First-principles data

At the LDA level, the (001) surface of NiIr in No. 141 (9.3 Å slab) (remark: doubtful: it includes the strain energy of another functional's geometry) shows an E_surf of 3.9 J/m2.

According to PBEsol, the (110) surface of ZnAuZr2 in No. 123 (4.4 Å slab) has an E_surf of 1.7 J/m2.

At the LDA level, the (100) surface of AuSbS2 in No. 2 (10.7 Å slab) (remark: doubtful: it includes the strain energy of another functional's geometry) shows an E_surf of 0.3 J/m2.

According to r2SCAN, the (010) surface of AlCa2Si in No. 38 (6.6 Å slab) has an E_surf of 1.0 J/m2.